{"compound": "ordered Sn0.5Ge0.5O2", "space_group": "P2/c, no. 13", "system": "neutral O vacancy (V_O) (next to 2 Ge and 1 Sn), pure-element reservoirs, 24-atom supercell", "method": "r²SCAN+D3(BJ)-ATM", "remark": "doubtful: it includes the strain energy of another functional's geometry", "energy of formation [eV]": 4.3}
{"compound": "Mg3P2", "space_group": "P-3m1, no. 164", "experiment": "Mg3P2 (Ia-3): band gap 1.6 eV (approximate value)", "method": "HSEsol", "calculated minimum direct energy gap [eV]": 2.550}
{"compound": "InAl3N4", "space_group": "Cm", "system": "(010) surface, 4.8 Å film", "method": "LDA", "remark": "doubtful: it includes the strain energy of another functional's geometry", "surface energy γ [J m⁻²]": 2.2}
{"compound": "HfS2", "system": "neutral S vacancy in a sheet, 36-atom cell", "method": "HSE06", "remark": "doubtful: differences from other cells or methods may come from unequal k-meshes, smearings or other settings", "net spin magnetisation per cell [μ_B]": 0.000, "largest atomic spin magnetic moment [μ_B]": 0.000}